r²SCAN-D4//ωB97X-D3(BJ) predicts that the gas-phase reaction SiHF(CH3)2 + HF → SiHF2CH3 + CH4 has a reaction enthalpy at 298 K of -156.5 kJ/mol.
r²SCAN+rVV10 gives a gain peak (mostly the O-H stretch of OH bonded to Si) in the infrared difference spectrum (after less before, reacting groups only, field normal to the surface, 20 cm-1 line width) of the step Y-O-H* + HfCl4 → Y-O-HfCl3* + HCl (earlier: YCp3 binds at O-H and loses Cp as CpH, then H2O replaces the grafted group's Cp with OH, releasing CpH (twice)) on α-cristobalite SiO2(101) with 4.9 single silanols per nm² (1.6 nm² cell) (remark: such values missed their lab check in r2SCAN+rVV10; one OH had gained or lost an atom beforehand, which the equation doesn't show; noisy force constants; the product may have lower forms) a harmonic wavenumber of 3851 cm-1.
r²SCAN+rVV10 predicts that the reaction Se-Se + CH3OH → Se-OCH3 + H-Se of one molecule with one Se-Se bond in amorphous GeSe2 (at one 2.31 Å bond picked for a low product, with the attacked Se bonded to 1 Se and 1 Ge, and the leaving Se to 1 Se and 1 Ge at an angle of 108° to the bond, at the transition state) (remark: a learned potential made the glass; the highest of 2 saddles) has a Bader charge of the attacked Se of 0.33 e, a Bader charge of the leaving Se of 0.02 e, a Bader charge of the molecule's O of -1.00 e and a Bader charge of the transferred H of 0.00 e.
rev-vdW-DF2 predicts that the band of the Al-F stretch of F bonded to two Al (one mode per cell) at the reacting site after the step MoF6 → MoF5* + F* on bare Al(111) (1.1 nm² cell) (remark: such values missed their lab check in r2SCAN+rVV10; the product may have lower forms) has a harmonic wavenumber of 463 cm-1.
RPBE gives Mg diffusion along the Cu(111)/N-terminated TiN(111) coincidence interface (4:3 surface unit cells, twist angle 30°, in-plane strain in TiN of -2.4% and -2.4%) (remark: the same calculation in r2SCAN missed its lab check; an idealized interface) a segregation energy from its most stable site in bulk Cu (negative if bound) of -1.25 eV.
DFT-r2SCAN predicts that a Ga atom (with a share of the trapped electrons; neighbours O at 1.90 and 1.90 Å; nearest metal Zn at 2.55 Å; 2.42 Å from the defect) at an O vacancy holding one H (charge -1; as H on metal; the missing O was bonded to 2 In and 1 Ga; nearest metals In at 1.9 Å, In at 2.1 Å, Ga at 2.4 Å, Ga at 3.3 Å and Ga at 3.4 Å) in amorphous mixed oxide of indium, gallium and zinc in the atomic proportions 3:2:1 (remark: not checked against measurements; a learned potential made the glass; it may ionize in a larger cell; metals trap two of the electrons, and in HSE06 such forms are almost never as stable as charge +1; without the cell's charged background, about 0.2 eV higher per unit of positive charge; with the core hole its sign may differ) has an initial-state Ga 1s binding-energy shift (relative to its element's mean in the defect-free film) of 0.04 eV and an initial-state Ga 1s binding-energy shift (relative to the same atom without the defect) of 0.08 eV.
HSE06//r²SCAN+rVV10 predicts that the reaction HF(g) → HF(surface, split or whole) on fluorine-terminated rutile GeO2(110) slab (5.6 on-top and 5.6 bridge-site F per nm²) that has adsorbed 0.9 HF per nm² (surface area of 1.07 nm² per cell) (remark: not checked against measurements; sensitive to the slab's thickness) has a mean reaction energy (from zero up to this coverage) of -0.18 eV.
r²SCAN with half a core hole gives an O atom (neighbours Ga at 1.93 Å (which has 4 O), Ga at 1.97 Å (4 O), Zn at 2.05 Å (4 O), Ga at 2.08 Å (4 O); 2.69 Å from the defect) at an O vacancy (charge +2; the missing O was bonded to 2 Ga and 2 Zn; nearest metals Ga at 2.1 Å, Zn at 2.4 Å, Zn at 2.8 Å, Ga at 3.0 Å and Zn at 3.4 Å) in amorphous Ga-Zn mixed oxide with a molar Ga-to-Zn ratio of 1:2 (remark: such values missed their lab check; a learned potential made the glass; includes a lasting rearrangement of the glass) a shift of the onset of the O K-edge absorption (relative to the same atom without the defect) of -0.46 eV and a shift of the centroid of the O K-edge absorption (relative to the same atom without the defect) of -0.39 eV.
PBE0-D3(BJ) on r²SCAN+rVV10 geometries predicts that the reaction Al-O + H2 → Al-H + H-O of one molecule with one Al-O bond in HfAl2O5 (amorphous) (for one 1.66 Å Al–O bond chosen for its low-energy transition state, attacked Al coordinated by 4 O, leaving O by 2 Al, Al–O–Al angle 139°) (remark: barely checked against measurements; a learned potential made the glass; other bonds change too; probably about 0.2 eV too low, to judge by coupled cluster on molecules; the search is unsure in glasses with a metal; the attacked bond doesn't fully break) has a transition-state energy (relative to the free gas and the empty glass) of 1.05 eV and an activation barrier (from the molecule's lowest state beside the bond) of 0.60 eV.
r²SCAN on HSE06 geometries predicts that the Sc-Li pair (Sc_Ga–Li_Ga) in GaN (charge 0, spin 1, about Cs symmetry, nucleus: Ga with 4 N at 1.93 to 1.95 Å, 1.95 Å from the atom with the most spin, mean of 2 alike) (remark: the isotropic part lacks core polarization; in a test radical the isotropic part was over 25% off the all-electron value) has an isotropic ⁶⁹Ga hyperfine coupling a of -50.7 MHz and an axial ⁶⁹Ga hyperfine coupling b (A∥ = a + 2b) of 0.81 MHz.
binary-encounter-Bethe (BEB) theory on G0W0 levels//ωB97X-D3(BJ) gives gaseous Mg(allyl)2 (name: bis(allyl)magnesium) (remark: this method missed its lab check) a peak total electron-impact ionization cross section of 19.7 Å².
rev-vdW-DF2 gives CH3C-covered Rh(100) (in-plane cell area 1.16 nm²) a work function (0.9 per nm²) of 5.05 eV, a mean Bader charge per adsorbate (0.9 per nm²) of -0.31 e, a work function (3.4 per nm²) of 4.38 eV, a mean Bader charge per adsorbate (3.4 per nm²) of -0.34 e, a work function (5.2 per nm²) of 4.11 eV and a mean Bader charge per adsorbate (5.2 per nm²) of -0.36 e.
r²SCAN+rVV10 gives a surface Ge atom (bonded to 3 Si, and to Sn of the adsorbate; 1.5 Å below the adsorbate-free surface's top heavy atom) beside reacted Sn(NMe2)4 (turned into C8H26N4Sn (with H2 from the slab, on Ge)) on (100) surface of Si0.5Ge0.5 with each dimer capped by OH at silicon and H at germanium, the groups alternating sides along the row (adsorption density 0.82 nm⁻²) (remark: one random arrangement of the alloy; other products may be lower) a shortest bond length Ge-Si of 2.43 Å, a longest bond length Ge-Si of 2.52 Å and a bond length Ge-Sn (to the adsorbate) of 2.72 Å.
optB88-vdW on rev-vdW-DF2 geometries predicts that an ordered monolayer of the sulfonic acid C6H6O3S (R-SO3H → RSO3* + ½ H2, R = phenyl) on bare (111)-oriented iridium surface (2-molecule cell, 3.93 molecules/nm²) (remark: this kind of calculation missed its lab check; such changes were mostly too negative; noisy by about 0.05 eV) has a change in work function on coating of -3.15 eV.
DFT-r2SCAN predicts that Re diffusion along the (10-12)[1-210] symmetric tilt grain boundary in hcp Ru (remark: this method missed its lab check) has a segregation energy from its most stable site in bulk Ru (negative if bound) of -0.05 eV.
PBEsol ΔSCF on r²SCAN+rVV10 geometries predicts that a C atom (in C5H5; bonded to H and 2 C, and to Ta of the surface) of the adsorbed product of the step RuCp2 → Ru(C5H5)* + C5H5* on bare (110)-oriented tantalum surface (adsorption density 0.81 nm⁻²) (remark: its lab check passed, but had no case like this; the product may have lower forms) has a core-level C 1s binding energy (from the Fermi level, calibrated to one measured line) of 284.02 eV.
DFT-r2SCAN gives AlAs (space group F-43m) (pure shear stress on the (110) plane in the [1-10] direction) (remark: on a k-mesh that may miss the band edges) a calculated band gap (at 0% shear strain) of 1.81 eV, a calculated band gap (at 1.4% shear strain) of 1.74 eV, a calculated band gap (at 3.5% shear strain) of 1.63 eV, a calculated band gap (at 7% shear strain) of 1.45 eV, a calculated band gap (at 10.5% shear strain) of 1.27 eV and a calculated band gap (at 14% shear strain) of 1.11 eV.
HISS gives F on O's site next to a vacancy of O in α-Al2O3 (space group R-3c) (net spin 1 μB at charge 0 and 0 μB at charge -1) a mass-weighted displacement ΔQ between the charge states (0/-1) of 1.55 amu^½ Å and a largest displacement of an atom between the charge states (0/-1) of 0.17 Å.
HSE06 ΔSCF on r²SCAN geometries gives the vacancy-Ge pair (V_Y–Ge_Y) in cubic Y2O3 (space group Ia-3) (charge -2, on the Y site with 6 O at 2.28 Å and the Y site with 6 O at 2.25 to 2.33 Å, atom: O with 3 Y at 2.13 to 2.24 Å, 2.6 Å from the defect) (remark: such values missed their lab check) a core-level O 1s binding-energy shift (relative to the perfect crystal) of -1.30 eV.
DD-RSH-CAM predicts that Cl in an interstitial position in rocksalt PbSe (remark: a lower state may be missing; the guest may have taken a host atom's site; spin-orbit coupling matters here, and is left out; this method missed its lab check) has a transition level above valence band (+1/-1) of 0.20 eV and a transition level below conduction band (+1/-1) of 0.34 eV.
RPBE on r²SCAN geometries predicts that the recoil ejection of GaF2 from the surface of rearranged form of amorphous InGaZnO4 with OH, then modified (added HF: 6.9 per nm²) (kick along the outward normal to the group GaF2 as a whole, which has 2 Ga-O bonds to the surface and whose Ga lies 1.08 Å below the highest atom, 1.16 nm² cell at 0 K) (remark: not checked against measurements; a learned potential made the glass) has a frozen-atom removal energy (to take neutral GaF2 far away with every atom frozen) of 5.52 eV.
DFT-r2SCAN predicts that dissolved Sc in RuTi (space group Pm-3m) (rich limits set by the pure elements or spontaneous vacancies, ignoring other compounds) (remark: this method missed its lab check; may not be converged with the cell's size; this route is in doubt) has an equilibrium activation energy of diffusion by Ru vacancies, from its most stable site (Ru-rich) of 10.89 eV and an equilibrium activation energy of diffusion by Ru vacancies, from its most stable site (Ti-rich) of 5.80 eV.
rev-vdW-DF2 gives the reaction CHC(O)CHC(O)O* + O* → CC(O)CHC(O)O* + OH* on the Pt(111) surface (remark: this method missed its lab check) an activation barrier from the separately adsorbed reactants of 1.47 eV.
RPBE//rev-vdW-DF2 gives MoOCl4* → MoCl4* + O* on Mo(321) precovered with 5.4 Al/nm² (in-plane cell area 1.11 nm²) (remark: the clean surface's value is doubtful) an energy of the transition state less that on the clean surface, both relative to the gas of 1.76 eV.